Calculations on Co4HfZrSi2Ge2 (space group Amm2) with DFT (LDA) yield a N(E) within ~0.4 eV of EF of 0.619 states/eV per atom and an energy of mixing ΔE_mix (reference states: Co4HfZrSi4 and Co4HfZrGe4, both in space group Cmmm) of 1.853 meV per atom.

With DFT (LDA), we obtain for HfNb2Mo3N6 (space group P-62m) a N(E) within ~0.4 eV of EF of 0.350 states/eV per atom.

Calculations on NbSiC2 (space group R3m) with DFT-PBE yield a N(E) within ~0.4 eV of EF of 0.409 states/eV per atom.

With DFT-r2SCAN, we obtain for Ca2Sc2CP2 (space group P-6m2) a N(E) within ~0.4 eV of EF of 0.123 states/eV per atom.

With DFT-PBEsol, we obtain for Hf substituting for Zr in Zr4H7O (space group P-43m) (1 in 8) (remark: doubtful) a N(E) within ~0.4 eV of EF of 0.282 states/eV per atom.

With DFT-PBEsol, we obtain for AlB2-type MoB2 a N(E) within ~0.4 eV of EF of 0.493 states/eV per atom.

With DFT-PBEsol, we obtain for neutral interstitial Ge in ordered Sn0.125Ge0.75Si0.125 (space group P3m1) (32-atom simulation cell) a N(E) within ~0.4 eV of EF of 0.179 states/eV per atom.

With PBE+D3(BJ), we obtain for a Ga atom occupying a Sn lattice site in ordered Sn0.5Ge0.5Se2 (space group P-3m1) (substituted fraction x = 1/4) (remark: doubtful) a N(E) within ~0.4 eV of EF of 0.355 states/eV per atom.